DFT results

BaGeAs2 in I-42d, (102) surface
functional: DFT-r2SCAN
surface formation energy: 0.54 J m⁻²

Li₂Al₄NbVN₈ in P2₁, monoclinic, (101) face
functional: DFT-r2SCAN
surface formation energy: 1.80 J m⁻²

MgIn in Fd-3m, cubic, (100) face
functional: DFT-r2SCAN
surface formation energy: 0.67 J m⁻²

irarsite (IrAsS) in P2₁3, cubic, (201) face
functional: DFT-r2SCAN
surface formation energy: 1.84 J m⁻²

NaZrSe₂ in R-3m, rhombohedral, (0001) face
functional: DFT-r2SCAN
surface formation energy: 0.58 J m⁻²

VO₂ (vanadium dioxide) in Pbcn, orthorhombic, (011) face
functional: DFT-r2SCAN
surface formation energy: 0.91 J m⁻²

Sn₂SeS in Pmc2₁, orthorhombic, (001) face
functional: r²SCAN+rVV10
surface formation energy: 0.27 J m⁻²

ZnBe3Se4 in P-43m, (331) surface
functional: r²SCAN+rVV10
surface formation energy: 0.85 J m⁻²

Li₆Cd₅SnSb₄ in P1, triclinic, (3-10) face
functional: r²SCAN+rVV10
surface formation energy: 0.61 J m⁻²

MgBe4Se5 in I-4, (130) surface
functional: DFT-r2SCAN
surface formation energy: 0.62 J m⁻²

PbBi₆O₁₂ in P-1, triclinic, (-111) face
functional: DFT-r2SCAN
surface formation energy: 0.38 J m⁻²

Sr3Al2Si3O12 in Ia-3d, (110) surface
functional: DFT-r2SCAN
surface formation energy: 1.35 J m⁻²

ZnBe₃₁O₃₂ in I-4m2, tetragonal, (112) face
functional: DFT-r2SCAN
surface formation energy: 2.81 J m⁻²

LuHO (lutetium oxyhydride) in P2₁/c, monoclinic, (11-1) face
functional: DFT-r2SCAN
surface formation energy: 0.91 J m⁻²

Ag₂CdGeO₄ in I-4, tetragonal, (101) face
functional: DFT-r2SCAN
surface formation energy: 0.52 J m⁻²

SrNi₂As in R-3m, rhombohedral, (11-26) face, no spin
functional: DFT-PBEsol
surface formation energy: 1.08 J m⁻²